DFT results

With rev-vdW-DF2, we obtain for Nb6IrNi (Pm-3, #200) a calculated energy gap of 0.00 eV.

With PBEsol, we obtain for zirconium orthogermanate (ZrGeO4) (I-4m2, #119) an elastic stiffness coefficient c33 of 257.0 GPa, an elastic stiffness coefficient c44 of 39.82 GPa, a Poisson's ratio νH in the Hill approximation of 0.361, a longitudinal sound velocity vl (polycrystalline) of 7.071 km/s, a S-wave velocity of the polycrystalline material of 3.297 km/s and a θD from elastic constants of 476.9 K.